Calculated properties

DFT (PBEsol) predicts that the As_S defect in tetragonal Hg5S2Te3 (I-4m2, tetragonal) (1 of 10 replaced) (remark: doubtful: it relaxed to a cell whose proportions differ from the given one's by over 8%) has a substitution energy of 0.89 eV. hybrid DFT (HSE06) predicts that the neutral Fe_Zr defect in tetragonal Fe4ZrP2 (P42/mnm, tetragonal) (28 atoms per supercell, pure elements as reference) (remark: doubtful: it includes the strain energy of another functional's geometry) has a formation energy of 3.28 eV. DFT (PBEsol) gives the orthorhombic FeLa2Ge4 (110) surface (Amm2, orthorhombic) (t_film = 7.6 Å) (remark: doubtful) a work function of 3.47 eV. DFT (r2SCAN) predicts that the tetragonal Cu4Pt (001) surface (I4/m, tetragonal) (t_film = 5.5 Å) has a mean distance to the nearest neighbour of 2.527 Å, a distance between the film's outermost nuclei of 3.748 Å and a shortest distance between two atoms of 2.514 Å. vdW-DF-C09 gives the (010) surface of Fe2Pt3Al (Cmmm) (17.5 Å film) a magnetic moment of 1.09 μB per atom. r2SCAN+D3(BJ) gives Bi substituting for Te in InGa3TeSe3 (P3m1) (1 in 4) a lattice constant a of 3.879 Å, a lattice constant c of 16.82 Å, a mean distance from the doped site to its 3 nearest neighbours of 2.728 Å and a change in volume per atom of -0.102 %. PBEsol+DMFT gives orthorhombic WV2TiN2 (Imm2, orthorhombic) a largest lasting moment of a d shell in the paramagnet of 0.282 μB, a largest instantaneous moment of a d shell of 1.831 μB and a mass enhancement of the quasiparticles of 1.271. DFT (r2SCAN) predicts that a neutral As vacancy (4-fold site) in RbBe4As3 (P4/mmm) (32-atom cell) has a theoretical widest gap near the Fermi level of 0.987 eV and a theoretical gap between filled and empty levels of 0.000 eV. BEEF-vdW predicts that a vanadium substitutional on selenium in β-indium(II) selenide (1 of 16 replaced) (remark: doubtful: the moment doesn't fit the electron count, so bands are partly filled on this k-mesh) has a net spin moment of the cell of 4.19 μB and a largest spin moment on one atom of 2.956 μB. SevenNet-0+D3(BJ) (machine-learned potential) gives InBN2 (I-42d) a lowest optical phonon at the zone centre (negative if imaginary) of 159.6 cm⁻¹. HSEsol gives the O_N defect in tetragonal NiLaSiN (P4/nmm, tetragonal) (1 of 8 replaced) a density of states within about 0.4 eV of the Fermi level of 0.338 states/eV per atom. WC gives the orthorhombic Al2In3As4Sb (010) surface (Imm2, orthorhombic) (t_film = 8.5 Å) an ionization energy of 4.69 eV.